ordered Ta0.5Nb0.5Mo3 [P4/mmm], neutral niobium on the molybdenum site (site 3 of 3), pure-element reservoirs, 32-atom supercell by PET-MAD-S 1.6 (machine-learned potential) → formation enthalpy 0.1 eV
CaLa2ZrO6 [R-3], (11-20) surface, 11.9 Å film by HSE06 hybrid DFT → calculated E_gap 4.8 eV
KGaSe2 [C2/c] by DFT (PBEsol) → bulk modulus B0 17 GPa
Ba4Bi2O [P2_1/m] by DFT (PBEsol) → calculated largest energy gap near the Fermi level 0.577 eV, calculated occupied-unoccupied gap 0.577 eV
PdFeCl4 [I-4], neutral iron on the palladium site, 24-atom supercell by HSE06 hybrid DFT → total magnetization of the cell 20 μB, highest spin moment of any atom 3.658 μB
TiTa4Nb5 (110) surface [P4/mmm], t_film = 9.3 Å by HSE06 hybrid DFT → calculated E_gap 0.0 eV
Hf2Ge (100) surface [I4/mcm], t_film = 6.5 Å by r2SCAN meta-GGA → specific surface energy 2.6 J m⁻²
Hf2Zr2TaS10 [P-3m1] by optB86b-vdW → density of states within about 0.4 eV of the Fermi energy 0.220 states/eV per atom
In3GaAsSb3 [R3m] by DFT (PBEsol) → calculated E_gap 0.0 eV
rhombohedral NaN3 by HSE06 hybrid DFT → calculated E_gap 5.5 eV
AgCuHgGeSe4 [I-4], cadmium dopant on a mercury site, substituted fraction x = 1/4 by DFT-LDA (remark: doubtful: it includes the strain energy of another functional's geometry) → substitution energy -0.6 eV
In4Ga3AlN8 [Cmm2], silicon dopant on an indium site (site 3 of 3), substituted fraction x = 1/8 by HSE06 hybrid DFT → calculated largest energy gap near the Fermi level 1.576 eV, calculated occupied-unoccupied gap 0.000 eV